First-principles data

| Formula | Space group | Case | Functional | Remark | Computed band gap E_g [eV] |
|---|---|---|---|---|---|
| BaCaCd2Ag2 | P-3m1 | - | HSE06 | - | 0.0 |
| LiGaSeS | I212121 | under biaxial strain of -1.5% in the (001) plane | GW (G₀W₀@HSE06) | - | 4.5 |
| GaAlSeS | P3m1 | - | LDA | - | 1.1 |
| Al3NP2 | P63mc | 2.5 GPa | PBEsol | doubtful: the gap is so narrow that the bands may be crossed or inverted | 0.1 |